First-principles data

Calculations on AgGaS2 (103) [I-42d]/CuInS2 (103) [I-42d], lattice match 2 with HSE06 hybrid DFT (remark: not checked against measurements) yield a valence-band edge of the film above that of the substrate of -0.54 eV and a conduction-band edge of the film above that of the substrate of 0.54 eV.

Calculations on the TaNi2 (001) [I4/mmm]/CdSe (100) [F-43m] interface with r2SCAN+rVV10 with HSE06 band edges (remark: this method failed a lab check: a barrier's change between two metals on one substrate) yield a Φ_Bn of 0.56 eV and a Φ_Bp of 0.83 eV.

With r2SCAN+rVV10, we obtain for TiW (100) [Fd-3m] [bcc (100)] on top of PbSe (100) [Fm-3m] (remark: this method failed a lab check: work of separation) an ideal work of separation (W_sep) of 2.33 J/m^2.

With r2SCAN+rVV10 with HSE06 band edges, we obtain for R-3 BaSnF6(01-12) on P63/mmc BaAgP(10-12) a valence-band edge of the film above that of the substrate of -7.31 eV and a conduction-band edge of the film above that of the substrate of -0.29 eV.